We ran r2SCAN on Hf₂FeCoRh₂Al₂ (P4̄m2) and found that its mean atoms-in-molecules (AIM) basin volume for Hf is 12.3 Å^3, its mean atoms-in-molecules (AIM) basin volume for Fe is 15.7 Å^3, its mean atoms-in-molecules (AIM) basin volume for Co is 15.6 Å^3, its mean atoms-in-molecules (AIM) basin volume for Rh is 22.4 Å^3 and its mean atoms-in-molecules (AIM) basin volume for Al is 7.6 Å^3.
When CuC₄N₁₀H₁₀Br₂ (P1̄) is calculated with r2SCAN+rVV10, the θ_CW is -1.0 K.
We ran r2SCAN on PbTiO3 (R-3) and found that its EFG V_zz (O) is 4.41 ×10²¹ V/m², its EFG asymmetry parameter η at the O site is 0.13, its O quadrupolar coupling magnitude is 2.73 MHz and its maximum oxygen nuclear quadrupole resonance (NQR) frequency is 0.816 MHz.
When PbSn₃Se₄ (Cmmm) is calculated with r2SCAN+rVV10, the heat of formation is -0.49 eV atom⁻¹.
We ran r2SCAN on ZrTaFe (Imma) and found that its shortest Fe–Fe bond length is 2.62 Å, its NN Ta–Fe separation is 2.63 Å and its NN Zr–Fe separation is 3.01 Å.
When ZrRhCuAl (F4̄3m) is calculated with r2SCAN, the interband ε_2 at 3 eV is 16 and the interband ε_2 at 5 eV is 15.
We ran r2SCAN+rVV10 on Sr₃Al₂P₄ (Pnnm) and found that its B/G is 1.53, its longitudinal elastic wave velocity (v_l) is 5.57 km s⁻¹, its transverse sound velocity is 3.30 km s⁻¹, its mean sound speed is 3.65 km s⁻¹, its characteristic Debye temperature Θ is 372 K and its minimal lattice thermal conductivity (k_min) is 0.79 W/(m K).
When Tb₂Ni₂Sn (P4/mbm) is calculated with r2SCAN, the free-carrier plasma frequency is 3.97 eV, the Fermi velocity v_F (rms) is 4.72 ×10⁵ m/s, the figure of merit ρ_0λ is 15.7 ×10⁻¹⁶ Ω m², the smallest intraband plasma frequency is 3.27 eV, the maximum Drude plasma frequency is 5.09 eV and the resistivity scaling figure of merit ρλ for the best axis is 10.6 ×10⁻¹⁶ Ω m².
When ZnSn₂F₆ (P2₁/c) is calculated with r2SCAN, the B/G is 1.55, the longitudinal elastic wave velocity (v_l) is 2.21 km s⁻¹, the transverse sound velocity is 1.30 km s⁻¹, the mean sound speed is 1.44 km s⁻¹, the characteristic Debye temperature Θ is 163 K and the minimal lattice thermal conductivity (k_min) is 0.39 W/(m K).
We ran r2SCAN on CrMnPt₆ (P4/mmm) and found that its mass per unit volume is 17.8 g/cm3.
When Ba₂CaBi₂CuF₁₄ (C2/c) is calculated with r2SCAN, the saturation magnetic polarisation J_s is 0.037 T.
When GdPuO4 (I41/amd) is calculated with r2SCAN+U, the E_hull is 5 meV/atom and the mass per unit volume is 10.05 g/cm3.